r2SCAN+rVV10 predicts that the band of the O-H stretch of weakly hydrogen-bonded OH bonded to Si (3 modes per cell) at the reacting site before the step O-H* + Si(nPr)(OMe)3 → O-Si(nPr)(OMe)2* + MeOH on hydroxylated (101) face of α-cristobalite SiO₂ with 4.9 OH nm⁻² present as single silanols (1.6 nm² cell) (remark: such values missed their lab check in r2SCAN+rVV10) has an intensity-weighted band center in the harmonic approximation of 3696 cm⁻¹ and a harmonic wavenumber after deuteration (H → D) of 2692 cm⁻¹.
ωB97M-V//ωB97X-D3(BJ) predicts that the gas-phase dissociative ionization e⁻ + Cr(acac)2 → Cr(acac)⁺ + acac + 2 e⁻ (acac: acetylacetonato) (remark: not checked against measurements) has a thermochemical threshold at 0 K of 10.94 eV.
r2SCAN+rVV10 predicts that an inhibitor layer of pinacolborane (bound by HBpin → BC6H12O2* + ½ H2) on clean ruthenium (0001) surface (1.57 nm² cell, 0.6 molecules per nm²) has a vacuum level relative to the Fermi level, E_vac − E_F of 4.18 eV.
r2SCAN with semicore states predicts that an O atom (bonded to 1 In and 2 Ga at 1.82 to 2.25 Å) in amorphous In-Ga-Zn oxide (In:Ga:Zn = 1:1:4) (defect-free, quenched sample 2) (remark: such values missed their lab check; a learned potential made the glass) has a ¹⁷O quadrupolar coupling constant C_Q of 5.39 MHz.
DFT (LDA) gives polar orthorhombic (Pca21) HfO2 with Mg on 3.12% of the cation sites and compensating vacancies on 1.56% of the O sites (clamped to the polar phase's (111) plane at +3% biaxial strain, in its own lowest orientation, one quasi-random Hf31MgO63 cell) (remark: not checked against measurements) a smallest of the three pseudocubic lattice parameters of 5.042 Å, a b_pc (a_pc ≤ b_pc ≤ c_pc) of 5.048 Å and a longest pseudocubic lattice constant of 5.236 Å.
r2SCAN + SOC gives Ta2Si (I4/mcm) (remark: not checked against measurements) a total Fermi surface area, summed over both spins of 13.1 Å⁻², an average Fermi velocity of 4.21 ×10⁵ m/s and a g(E_F), electronic density of states per atom at the Fermi level of 0.350 states/(eV atom).
rev-vdW-DF2 gives the reaction hfac* + O* → CF3C(O)CC(CF3)O* + OH* on Ir(111) (hfac: hexafluoroacetylacetonate) (remark: this method missed its lab check) an E_act vs. separately adsorbed reactants of 1.19 eV.
r2SCAN-D4//ωB97X-D3(BJ) gives the gas-phase ion-pair formation e⁻ + HfCpMe3 → HfMe3⁺ + Cp⁻ + e⁻ (remark: not checked against measurements) a thermochemical threshold at 0 K of 8.98 eV.
rev-vdW-DF2//r2SCAN+rVV10 gives a methanol molecule adsorbed on the clean (10-10) surface of GaN (coverage 1.01 per nm², intact) (remark: not checked against measurements; at best metastable, as a reacted form is lower in r2SCAN+rVV10) an adsorption energy (negative if bound) of -1.06 eV.
LC-ωPBE-D3(BJ)/SMD//B3LYP-D4 gives the aqueous cleavage of the Si-Si bond of SiF2-Si on an edge of a ten-atom cage cut from silicon and capped with H, as on a (100) face (a cluster model of silicon) by HF2⁻ (3 further explicit waters, etchant at 1 mol/L, associative path) (remark: this method missed its lab check; no saddle was found, so a constrained structure stands in for it) a G(TS2) − G(separated reactants) for the Si–Si bond-breaking step at 25 °C of 71.5 kJ/mol.
r2SCAN ΔSCF predicts that a Ta atom (bonded to 6 N at 2.21 to 2.29 Å and 1 Ta at 2.75 Å; 2.2 Å into the electrode from the electrode's outer plane) in a stack of amorphous HfO2 between TaN(001) electrodes (remark: atoms' shifts narrowly missed their lab check; one small model of the interface) has a ΔBE (Ta 4f, Fermi-referenced solid minus vacuum-referenced TaF₅ gas) of -12.16 eV and a ΔBE (Ta 4f, vs. electrode-interior mean) of -0.40 eV.
DFT (r2SCAN) gives Hf₀.₅Zr₀.₅O₂:Ge (polar orthorhombic, Pca2_1) with Ge on 3.12% of cation sites and 1.56% of O sites vacant, the vacancies uncompensated (stress-free, one quasi-random Zr16Hf15GeO63 cell, single domain, axis 1 the long one and 3 along the polarization as counted from fluorite) (remark: not checked against measurements) a piezoelectric coefficient d33 of -2.2 pm/V, a piezoelectric coefficient d31 of -3.7 pm/V, a piezoelectric coefficient d32 of -2.6 pm/V, a piezoelectric coefficient d15 of -5.1 pm/V, a piezoelectric coefficient d24 of 7.6 pm/V and a d33,f (clamped film, along c) of -3.96 pm/V.
DFT (r2SCAN) gives an unsupported (111) film with a thickness of 0.76 nm, made of RuSi (Pm-3m, no. 221) (9 atomic layers, both faces Si-terminated) (remark: this method missed its lab check on elements' work functions) a workfunction ϕ of 5.18 eV.
hybrid DFT (HSE06) gives an O atom (bonded to 1 Si at 1.68 Å, 1 Zr at 2.06 Å and 1 Hf at 2.26 Å; 2.1 Å from the defect's centre; 0.1 Å into the amorphous SiO2 from the interface) at an O vacancy (charge -1; spin moment 1 μB; 0.3 Å into the orthorhombic Hf0.5Zr0.5O2 from the interface) in a stack of orthorhombic Hf0.5Zr0.5O2(100) on amorphous SiO2 (remark: one small model of the interface; the alloy is an ordered stand-in) a net charge on O from ground-state IAO population analysis of -0.83 e.
harmonic transition-state theory on rev-vdW-DF2 gives the reaction C2H6* → C2H5* + H* on Mo/N-terminated β-Mo2N(001) (remark: this method missed its lab check on barriers) a log10 k_fwd (s⁻¹) at 200 °C of 5.9, a log10 k_fwd (s⁻¹) at 300 °C of 6.9, a log10 k_fwd (s⁻¹) at 400 °C of 7.6, a log10(k_rev/s⁻¹) at 300 °C, per site at unit coverages of 5.9 and a log10 of the reaction probability per incident gas molecule at 300 °C of -5.1.
ωB97M-V/C-PCM//B3LYP-D4 predicts that aqueous Si–Ge scission in a Si(GeH₃)(OH)₂-GeH₃ cluster used to model SiGe (H2O as the attacking species, ethylenediamine as the promoter) (3 further explicit waters, etchant at 1 mol/L, associative path) (remark: this method missed its lab check) has a relative Gibbs energy of the pre-reactive complex (25 °C, separated reactants as zero) of 3.6 kJ/mol, a ΔG at 25 °C from the separated reactants to the first transition state (Si–O bond formation with hydrogen transfer) of 32.4 kJ/mol, a Gibbs free energy of the first intermediate (adduct) relative to the separated reactants at 25 °C of 14.1 kJ/mol, a Gibbs energy of the 2nd intermediate with respect to the infinitely separated reactants at 25 °C (bond ruptured, new group attached to the centre) of -15.8 kJ/mol, a Gibbs free energy change at 25 °C from the isolated reactants to the third transition state (transfer of hydrogen) of 5.7 kJ/mol and a Gibbs free energy of the product complex relative to the separated reactants at 25 °C of -88.9 kJ/mol.
PBE0-D3(BJ)//ωB97X-D3(BJ) gives the POF⁺ + F + 2e⁻ channel in electron ionization of gaseous POF₂ (remark: not checked against measurements) a thermochemical threshold at 0 K of 15.10 eV.
DFT (r2SCAN) gives a near-interfacial V_Si center in a Si₃N₄-on-Si(001) stack (9.3 Å into the Si from interface 2, at a site bonded to 4 Si, Fermi level at the VBM of Si, against Si) (remark: one site in one model; not checked against measurements) a ΔH_f (q = -2) of 5.13 eV.
PBEsol on r2SCAN geometries predicts that Ru on C's site in ZrC (Fm-3m) (remark: not checked against measurements) has a defect formation energy of dissolved Ru, carbon chemical potential from diamond, Ru from its bulk of 6.33 eV.
PBEsol (partly with r2SCAN force constants) + T-matrix and Boltzmann transport predicts that Ag_{In} in InP (charge -2, no free-carrier scattering, 1e20 defects/cm³) (remark: the same calculation in r2SCAN missed its lab check on dopants that give free carriers; the defect's scattering is probably a little low; the change in the bonds probably reaches beyond the atoms calculated) has a mode-averaged phonon-defect scattering rate at ν = 0.5 THz of 0.033 ns⁻¹, a mode-averaged phonon-defect scattering rate at ν = 1 THz of 1.0 ns⁻¹, a mode-averaged phonon-defect scattering rate at ν = 1.5 THz of 22 ns⁻¹, a mode-averaged phonon-defect scattering rate at ν = 2 THz of 38 ns⁻¹ and a mode-averaged phonon-defect scattering rate at ν = 3 THz of 2.7 ns⁻¹.
r2SCAN with semicore states predicts that an O atom (bonded to 1 In, 1 Ga and 2 Zn at 1.89 to 2.17 Å) in a-InGaZnO₄ cooled at a rate of 3 × 10¹² K/s (defect-free, quenched sample 5) (remark: such values missed their lab check; a learned potential made the glass) has a ¹⁷O quadrupolar coupling constant C_Q of -2.61 MHz.
rev-vdW-DF2 predicts that an ordered monolayer of the thiol C6HF5S (R-SH → RS* + ½ H2, R = pentafluorophenyl) on bare Au(111) substrate (3.43 molecules per nm², 2 per cell) (remark: this kind of calculation missed its lab check; without the metal adatoms that real thiolates bind; without the herringbone reconstruction) has a coating thickness t (highest atom of the surface before coating to highest atom of the monolayer, H ignored) of 6.4 Å.
r2SCAN-D4//ωB97X-D3(BJ) predicts that the gas-phase dissociative electron attachment e⁻ + TaCl(OEt) → TaCl + OEt⁻ (remark: not checked against measurements; a ground state's spin is unsure) has a thermochemical threshold at 0 K of 4.06 eV.
transition-state theory on RPBE//r2SCAN+rVV10 predicts that the etch step (*Ge)(*Si)(*SiCl)SiCl + HCl(g) → (*Ge)(*Si)SiCl2 + *SiHCl (HCl breaking the Si-Si dimer bond; Ge in place of one of the site's Si neighbours) on (2×1) Si(100) with Cl on every dimer atom, one each (1.18 nm² cell) (remark: r2SCAN+rVV10 missed its lab check on barriers; a lower path may exist) has a log10 r (r in s⁻¹ per free site) from the gas phase at 1 Torr, 25 °C of -36.5, a log10 r (r in s⁻¹ per free site) from the gas phase at 1 Torr, 250 °C of -19.7 and a log10 r (r in s⁻¹ per free site) from the gas phase at 1 Torr, 600 °C of -10.7.